DFT results

## Ti2InN in P63/mmc
PBEsol results
volume: 14.0 Å³ per atom

## MnFeCo6 in Pmm2, 2 + 2 superlattice
MEAM (force field) results
volume: 11.2 Å³ per atom

## Bi2Te3, 2D form, two layers, turned 180°, Te over a deeper Te
HSEsol results
computed band gap: 0.93 eV

## MoS2, 2D form, two layers, turned 180°, S over S
PET-MAD-S 1.6+D3(BJ) (machine-learned potential) results
binding energy of the two layers: 0.286 J/m²

## ScGaIn2O6 in P-3m1, 2 + 2 superlattice
PBEsol results
energy of formation: -2.20 eV per atom

## SnGeS3Se in P3m1, 2 + 2 superlattice
optB88-vdW results
energy of formation: -0.30 eV per atom

## SnSSe in I212121
LDA results
remark: doubtful
hole mass (harmonic mean over directions): 1.834 m_e

## CeCu2SiGe in I4mm
SevenNet-l3i5 (machine-learned potential) results
energy of formation: -0.54 eV per atom

## SrFeO2 in P4/mmm
PBEsol results
energy of formation: -2.03 eV per atom

## CdZnSeS in P-4m2, 4 + 4 superlattice
PBEsol results
mean electron mass: 0.10 electron masses

## InAlAsBi in Pmm2
PBEsol results
density: 5.950 g/cm³
mean distance to the nearest neighbour: 2.609 Å
lattice constant a: 4.340 Å
lattice constant b: 4.407 Å
lattice constant c: 6.212 Å
mean distance from Bi to its 4 nearest neighbours: 2.775 Å

## MoTe2, 2D form
PBEsol results
electron affinity: 2.84 eV